HSE06 predicts that Zn6SiO8 (P-42m) has an E_f of -1.80 eV per atom.
PBEsol predicts that PaN2 (Fm-3m) has an E_f of -1.36 eV per atom.
r²SCAN+rVV10 predicts that CsRbO (F-43m) has an E_f of -1.12 eV per atom.
HSE06 predicts that Nb3As2Se5 (I4mm) has an E_f of -0.81 eV per atom.
PBE gives Th3Pd3Hg (R-3) an E_f of -0.63 eV per atom.
r²SCAN+D4 predicts that ZnZrS2Cl2 (P-3m1) has an E_f of -1.59 eV per atom.
r²SCAN+rVV10 gives BaIr (P63/mmc) an E_f of -0.26 eV per atom.
r²SCAN+rVV10 predicts that Pb2SnIF5 (Cm) has an E_f of -2.26 eV per atom.
r²SCAN+rVV10 predicts that CsCd4AsS3 (P3m1) has an E_f of -0.71 eV per atom.
HSE06 gives Ga12P10Se2S (Cm) an E_f of -0.56 eV per atom.
HSE06 gives NdZnSbO (P4/nmm) an E_f of -1.78 eV per atom.
LDA predicts that VCuBe4 (P-3m1) has an E_f of -0.15 eV per atom.